Simulation summary

Compound  Method  Work of separation [J/m²]  Work of adhesion (at most twice the metal's surface energy) [J/m²]  Contact angle [degrees]  Spacing [Å]
Au(001) in contact with TaSi2(0001)  r²SCAN+rVV10  2.95  2.79  0  2.20